Calculations on a (11-20) film of Ba3Au (about 14 Å thick, with Ag for the outermost Au) with BEEF-vdW yield a vacuum work function of 2.67 eV.
Calculations on the aluminium sulfide (100) surface (C2/m, #12) (t_film = 14.9 Å) with LAK yield an ionization energy of 6.59 eV.
Calculations on a substitutional antimony impurity at the sulfur site (site 1 of 4) in Nb2MoVS8 (P-6m2, #187) (12.5% Sb-doped) with r2SCAN+D3(BJ) yield an a of 3.230 Å, a c-axis length of 25.39 Å, a ⟨d⟩ from the doped site to its 3 NNs of 2.995 Å and a relative change in volume per atom of 2.406 %.
Calculations on a substitutional antimony impurity at the tungsten site (site 2 of 4) in ordered WS0.5Te1.5 (Pm, #6) (25% Sb-doped) with rev-vdW-DF2 yield an average DOS within approximately ±0.4 eV of the Fermi level of 0.455 states/eV per atom.
With HSE06, we obtain for a neutral K-on-Cs antisite in CsK2PdF5 (P4/mbm) (36-atom cell) a calculated largest spacing between adjacent energy levels near the Fermi level of 4.734 eV and a calculated HOMO-LUMO energy gap ΔEHL of 4.734 eV.
Calculations on a substitutional phosphorus impurity at the tellurium site (next to 2 Cd and 2 Zn) in CdZn2SeTe2 (Cm, #8) (1 in every 12 substituted) with PBEsol yield a substitution energy of 1.08 eV.
With HISS, we obtain for the Pt7Ag6 (10-11) surface (R-3m, #166) (t_film = 9.0 Å) a calculated energy gap of 0.00 eV.
With N12, we obtain for S substituting for Cl (site 2 of 4) in AgCl (R3m) (1 in 16) (remark: doubtful: the moment doesn't fit the electron count, so bands are partly filled on this k-mesh) a calculated largest spacing between adjacent energy levels near the Fermi level of 1.330 eV and a calculated HOMO-LUMO energy gap ΔEHL of 0.000 eV. In experiments on undoped AgCl (Fm-3m), the band gap is 3.2 eV (298 K).
Calculations on neutral yttrium on the gallium site in YCu2Ga2 (I4/mmm, #139) (25-atom simulation cell) with r2SCAN yield an average DOS within approximately ±0.4 eV of the Fermi level of 0.467 states/eV per atom.
With r2SCAN, we obtain for a substitutional selenium impurity at the phosphorus site in LaYP2 (R-3m, #166) (7.14% Se-doped) an a of 4.157 Å, a c-axis length of 20.37 Å, a ⟨d⟩ from the doped site to its 6 NNs of 3.017 Å and a relative change in volume per atom of 0.098 %.
Calculations on the Mg3YZn3 (0001) surface (P6_3/m, #176) (t_film = 9.1 Å) with HSE06 (remark: doubtful: it includes the strain energy of another functional's geometry) yield a surface energy γ of 0.90 J m⁻².
With PET-MAD-S 1.6 (machine-learned potential), we obtain for MgLa2Pt2Al3 (Cm, #8) a bulk modulus B of 78 GPa.
Calculations on Nb5Cr4Al (P4/mmm, #123) with r2SCAN yield an a of 3.130 Å, a c-axis length of 15.45 Å, a mass density of 7.672 g/cm3, an average nearest-neighbour interatomic distance of 2.664 Å and a shortest nearest-neighbor distance of 2.612 Å.
Calculations on a nanosheet of silicon ditelluride (P2_1/c, #14) (2 layers thick) with r2SCAN+rVV10 yield an ionization energy of 5.30 eV.
With r2SCAN, we obtain for the (10-10) surface of MgHf2Ni4Al (P-3m1) (10.7 Å film) a vacuum work function of 3.85 eV.
With r2SCAN, we obtain for a substitutional antimony impurity at the arsenic site (site 2 of 2) in ordered La4As2.5P0.5 (I-4, #82) (20% Sb-doped) an average DOS within approximately ±0.4 eV of the Fermi level of 0.770 states/eV per atom.
Calculations on cesium dibromoiodide (R-3m, #166) with vdW-DF3-opt1 yield a bulk modulus B of 14 GPa.
Calculations on a substitutional sulfur impurity at the oxygen site (2-fold site) in K2H6CoP2O8 (C2/m, #12) (1 in every 16 substituted) with HISS yield a calculated largest spacing between adjacent energy levels near the Fermi level of 5.986 eV, a calculated HOMO-LUMO energy gap ΔEHL of 5.986 eV, a M_tot per cell of 6 μ_B and a maximum local spin moment of 2.746 μ_B.
With PBEsol, we obtain for the neutral carbon vacancy (next to 3 Ta and 3 Ti) in Ta3WTi2C6 (P-1, #2) (relative to the pure elements, supercell of 24 atoms) a formation energy E_f of 0.78 eV.
Calculations on the Mn3Co7 (101) surface (P4/mmm, #123) (t_film = 9.6 Å) with HSE06 (remark: not the ground state; doubtful) yield a vacuum work function of 4.14 eV.
Calculations on a neutral Te vacancy (next to 3 Ag and 3 Sb) in AgSbTe2 (P-3m1) (36-atom cell) with r2SCAN yield a mean outward displacement of first-shell atoms from the defect site of -0.692 Å and a largest host-atom relaxation distance of 2.600 Å.
Calculations on Ta3W2Mo (P4/mmm, #123) with r2SCAN yield a heat of formation of -0.13 eV atom⁻¹.
Calculations on ScAlTa2O8 (P2/m, #10) with r2SCAN yield a calculated largest spacing between adjacent energy levels near the Fermi level of 2.798 eV and a calculated HOMO-LUMO energy gap ΔEHL of 2.798 eV.
Calculations on neutral cadmium on the copper site in Cu2CdGeS2Te2 (Fmm2, #42) (32-atom simulation cell) with r2SCAN yield a calculated HOMO-LUMO energy gap ΔEHL of 0.000 eV.
With HSE06, we obtain for a substitutional antimony impurity at the germanium site in SrMgGe (Pnma, #62) (1 in every 8 substituted) a calculated largest spacing between adjacent energy levels near the Fermi level of 0.457 eV and a calculated HOMO-LUMO energy gap ΔEHL of 0.000 eV.
With r2SCAN+SOC, we obtain for the La3Pd2CuAl3 (10-10) surface (P-62m, #189) (t_film = 18.8 Å) (remark: doubtful: it includes the strain energy of another functional's geometry) a surface energy γ of 1.15 J m⁻².
With r2SCAN+SOC, we obtain for a substitutional gallium impurity at the tin site in CaLa2CSn (P2/m, #10) (1 in every 6 substituted) an average DOS within approximately ±0.4 eV of the Fermi level of 0.448 states/eV per atom.
With PBEsol, we obtain for Ag6Cu3AlIn2 (C2/m) a cell volume per atom of 15.9 Å3/atom.
Calculations on LiYCu2P2 (P-3m1, #164) with r2SCAN+rVV10 yield an average DOS within approximately ±0.2 eV of the Fermi level of 0.059 states/eV per atom.
With mBEEF, we obtain for Na8SbSe7 (Cm, #8) (two solute atoms far from each other) a calculated HOMO-LUMO energy gap ΔEHL of 0.000 eV.
Calculations on a (100)-oriented slab of copper niobate (around 11 Å in thickness, indices relative to the ordered structure's axes, outermost O exchanged for Se) with r2SCAN yield an average DOS within approximately ±0.2 eV of the Fermi level of 0.148 states/eV per atom, a DOS spin polarization near EF of -31.74 % and a maximum local spin moment of 0.628 μ_B.
With WC, we obtain for neutral cobalt on the yttrium site in Y2RuCoSi2 (P-4m2, #115) (24-atom simulation cell) an average DOS within approximately ±0.4 eV of the Fermi level of 0.665 states/eV per atom, a DOS spin polarization near EF of -13.52 %, a M_tot per cell of 1.303 μ_B and a maximum local spin moment of 1.499 μ_B.